Calculated properties

| Formula | Symmetry | System | Method | Remark | Result |
|---|---|---|---|---|---|
| Ga$_{2}$Fe$_{2}$S$_{5}$ | P$\bar{3}$m1 | - | HSE | not the ground state; doubtful: it includes the strain energy of another functional's geometry | E$_{form}$ -0.8 eV/atom |
| TlY$_{2}$CsTe$_{4}$ | P$\bar{6}$m2 | - | HSE | - | cell volume per atom 37 Å^3/atom |
| Mg$_{4}$HgS$_{5}$ | I$\bar{4}$ | uniaxially strained by +3% along [110] | GGA-PBEsol | - | conduction-band effective mass 0.25 m0 |
| C$_{6}$H$_{9}$InF$_{3}$NO | P2$_{1}$/c | - | r2SCAN+D3(BJ) | - | cell volume per atom 10 Å^3/atom |